According to r²SCAN, VCsN2 (Fd-3m, No. 227) (absolute temperature 300 K) has a κL of 8.2 W m-1 K-1, an isotopically pure κph of 8.2 W m-1 K-1, a κ_lat (grain size 100 nm) of 7.6 W m-1 K-1, a lattice contribution to the thermal diffusivity of 4.5 mm²/s, a constant-volume heat capacity of 1.82 MJ/(m³ K) and an anharmonic linewidth/frequency (heat-capacity-weighted, %) of 2.4.

At the r²SCAN level, InP3O9 (Cc) shows an average on-site IFC (In) of 289 N/m, an average on-site IFC (P) of 1044 N/m and an average on-site IFC (O) of 402 N/m.

At the r²SCAN+U level, FeLa4O8 (Cmmm, No. 65) (remark: has imaginary modes; without LO-TO splitting) shows a highest-frequency Γ mode without LO–TO splitting of 695 1/cm.

At the HSE06 + SOC level, electrons in Bi6O8S (R-3) shows a 900 K Seebeck coefficient when doped to 1e+18 carriers per cubic centimeter of -653 μV/K, a 900 K Seebeck coefficient when doped to 1e+19 carriers per cubic centimeter of -455 μV/K, a 900 K Seebeck coefficient when doped to 1e+20 carriers per cubic centimeter of -260 μV/K and a 900 K Seebeck coefficient when doped to 1e+21 carriers per cubic centimeter of -86 μV/K.

At the r²SCAN level, ZnCa2P2 (Cmc21, No. 36) (remark: signs depend on the cell's orientation) shows a piezoelectric coefficient d15 of -0.9 pC/N, a piezoelectric coefficient d24 of -12.1 pC/N, a piezoelectric coefficient d31 of -0.5 pC/N, a piezoelectric coefficient d32 of -13.4 pC/N and a piezoelectric coefficient d33 of 17.9 pC/N.

At the r²SCAN level, CrNaSeS (R3m, No. 160) shows an rms vibrational amplitude of sulfur in the c direction at 298 K of 0.088 Å and an rms thermal displacement of S atoms normal to the c axis at 298 K of 0.083 Å.

According to r²SCAN + SOC, ZnAg2SiTe4 (I-42m, No. 121) (remark: The undoped crystal's own electrons and holes change the coefficient by 10 μV/K or more up to 10¹⁸ per cm³ at 600 K and up to 10¹⁹ at 900 K, and the second set's often at heavier doping and lower temperature too. Those values, of which some even have their sign reversed, hang on the gap, and on giving electrons and holes the same relaxation time. r2SCAN usually makes a gap too narrow. HSE06 gives these bands a gap of 0.75 eV) has an intrinsic carrier concentration at 300 K of 3.1e+15 cm⁻³, an intrinsic carrier concentration at 600 K of 4e+17 cm⁻³ and an intrinsic carrier concentration at 900 K of 3.6e+18 cm⁻³.

At the r²SCAN level, strontium metaantimonate (SrSb2O6) (P63/mcm, No. 193) shows an ε(0) of 8.4.